LDA predicts that monolayer In<sub>2</sub>S<sub>2</sub>Se in the α-In<sub>2</sub>Se<sub>3</sub> structure with atomic sequence S–In–S–In–Se from bottom to top (polar form taken as the one with the 4-coordinated metal below, here a different polar stacking, AbBaC, on its own optimized lattice) (remark: not checked against measurements) has a total energy referenced to the polar state of 8.16 meV per 5-atom cell.
r²SCAN gives AlInTe<sub>3</sub> monolayer, α-In<sub>2</sub>Se<sub>3</sub> structure, tellurium-aluminum-tellurium-indium-tellurium from the bottom (polar form taken as the one with the 4-coordinated metal below, here a different polar stacking, AbBaC, on its own optimized lattice) (remark: not checked against measurements) a total energy referenced to the polar state of -1.79 meV per 5-atom cell.
LDA gives an α-In<sub>2</sub>Se<sub>3</sub>-type In<sub>2</sub>S<sub>3</sub> monolayer (at -1% biaxial strain, in a form with sixfold metals and the middle anion off-centre, on the polar form's lattice) (remark: not checked against measurements) a total energy referenced to the polar state of -77.55 meV per 5-atom cell.
r2SCAN+rVV10 gives an α-In2Se3-type monolayer of Al2SSe2 (S-Al-Se-Al-Se from the bottom) (the polar form is the one with its fourfold metal below, lowest form kept from a search in a 1×1 cell, on the polar form's lattice, space group P3m1) (remark: not checked against measurements; only roughly relaxed, and may have returned to the polar or another known form) a total energy referenced to the polar state of -5.00 meV per 5-atom cell, an absolute electrostatic potential step across it of 1.99 V and a vertical centre-to-centre distance between the highest and lowest atoms of 6.09 Å.
PBEsol predicts that an α-In2Se3-type monolayer of Al2SeTe2 (Te-Al-Se-Al-Te from the bottom) (in a form with sixfold metals and the middle anion off-centre, on the polar form's lattice) (remark: not checked against measurements; the gap closes away from the polar form, so it's sensitive to the k-mesh) has a total energy referenced to the polar state of 169.51 meV per 5-atom cell.
LDA predicts that an α-In2Se3-type monolayer of AlGaSSe2 (Se-Al-S-Ga-Se from the bottom) (the polar form is the one with its fourfold metal below, in a form that is polar, but stacked as AbBaC, on its own relaxed lattice) (remark: not checked against measurements) has a total energy referenced to the polar state of 3.84 meV per 5-atom cell.
PBEsol gives an α-In<sub>2</sub>Se<sub>3</sub>-type monolayer of AlInSe<sub>2</sub>Te with Se-Al-Te-In-Se stacking from the bottom (ref. polar phase with the 4-coordinated metal on the bottom, AbCaB stacking with both metals 6-coordinated and the central anion centred, polar-phase lattice constant) (remark: not checked against measurements; rough, as the gap is nearly or fully closed; the gap closes away from the polar form, so it's sensitive to the k-mesh; the polar form is unstable) a total energy referenced to the polar state of -99.85 meV per 5-atom cell.
r2SCAN+rVV10 gives an α-In2Se3-type monolayer of AlGaSeTe2 (Te-Al-Se-Ga-Te from the bottom) (the polar form is the one with its fourfold metal below, in a form with one fourfold metal, as in the polar form, but sheared, on its own relaxed lattice) (remark: not checked against measurements; the gap closes away from the polar form, so it's sensitive to the k-mesh; the polar form is unstable) a total energy referenced to the polar state of -19.67 meV per 5-atom cell.
PBEsol predicts that an α-In<sub>2</sub>Se<sub>3</sub>-type Al<sub>2</sub>Se<sub>3</sub> monolayer (in a form with sixfold metals and the middle anion off-centre, on the polar form's lattice) (remark: not checked against measurements) has a total energy referenced to the polar state of 33.25 meV per 5-atom cell.
LDA gives an α-In2Se3-type monolayer of AlGaSe2Te (Se-Al-Te-Ga-Se from the bottom) (the polar form is the one with its fourfold metal below, in a form with sixfold metals and the middle anion centred (AbCaB), on its own relaxed lattice) (remark: not checked against measurements; rough, as the gap is nearly or fully closed; the gap closes away from the polar form, so it's sensitive to the k-mesh; the polar form is unstable) a total energy referenced to the polar state of -252.33 meV per 5-atom cell.
LDA gives Al<sub>2</sub>Se<sub>2</sub>Te monolayer, α-In<sub>2</sub>Se<sub>3</sub> structure, selenium-aluminum-tellurium-aluminum-selenium from the bottom (in a form with sixfold metals and the middle anion centred (AbCaB), on its own relaxed lattice) (remark: not checked against measurements; the gap closes away from the polar form, so it's sensitive to the k-mesh) a total energy referenced to the polar state of -130.75 meV per 5-atom cell.
r²SCAN predicts that an α-In<sub>2</sub>Se<sub>3</sub>-type monolayer of GaInSeTe<sub>2</sub> with Te-Ga-Se-In-Te stacking from the bottom (AbBaC polar variant clamped to the reference lattice, the reference being the polar form with tetrahedral metal at the bottom) (remark: not checked against measurements; the gap closes away from the polar form, so it's sensitive to the k-mesh) has a total energy referenced to the polar state of 17.50 meV per 5-atom cell.
r²SCAN gives Ga<sub>2</sub>SeTe<sub>2</sub> monolayer, α-In<sub>2</sub>Se<sub>3</sub> structure, tellurium-gallium-selenium-gallium-tellurium from the bottom (in a form with both metals fourfold, on its own relaxed lattice) (remark: not checked against measurements; the gap closes away from the polar form, so it's sensitive to the k-mesh; the polar form is unstable) a total energy referenced to the polar state of -159.92 meV per 5-atom cell.
r2SCAN+rVV10 predicts that monolayer Al<sub>2</sub>S<sub>2</sub>Se in the α-In<sub>2</sub>Se<sub>3</sub> structure with atomic sequence S–Al–S–Al–Se from bottom to top (AbBaC polar variant clamped to the reference lattice, the reference being the polar form with tetrahedral metal at the bottom) (remark: not checked against measurements) has a total energy referenced to the polar state of 4.45 meV per 5-atom cell.
r²SCAN predicts that GaInS<sub>3</sub> monolayer, α-In<sub>2</sub>Se<sub>3</sub> structure, sulfur-gallium-sulfur-indium-sulfur from the bottom (relative to polar (tetrahedral site at bottom), AbCaB stacking with both metal sites octahedral and the middle anion centred, own lattice) (remark: not checked against measurements) has a total energy referenced to the polar state of 528.73 meV per 5-atom cell.
PBEsol predicts that In<sub>2</sub>SeTe<sub>2</sub> monolayer, α-In<sub>2</sub>Se<sub>3</sub> structure, tellurium-indium-selenium-indium-tellurium from the bottom (in a form with sixfold metals and the middle anion centred (AbCaB), on its own relaxed lattice) (remark: not checked against measurements; the gap closes away from the polar form, so it's sensitive to the k-mesh) has a total energy referenced to the polar state of 198.80 meV per 5-atom cell.
HSE06 on r2SCAN+rVV10 geometries gives AlInS<sub>3</sub> monolayer, α-In<sub>2</sub>Se<sub>3</sub> structure, sulfur-aluminum-sulfur-indium-sulfur from the bottom (ref. polar phase with the 4-coordinated metal on the bottom, AbCaB stacking with both metals 6-coordinated and the central anion centred, polar-phase lattice constant) (remark: not checked against measurements) a total energy referenced to the polar state of 370.15 meV per 5-atom cell.
HSE06 on r2SCAN+rVV10 geometries gives an α-In<sub>2</sub>Se<sub>3</sub>-type monolayer of GaInSe<sub>2</sub>Te with Se-Ga-Te-In-Se stacking from the bottom (ref. polar phase with the 4-coordinated metal on the bottom, AbCaB stacking with both metals 6-coordinated and the central anion centred, polar-phase lattice constant) (remark: not checked against measurements; rough, as the gap is nearly or fully closed) a total energy referenced to the polar state of 364.53 meV per 5-atom cell.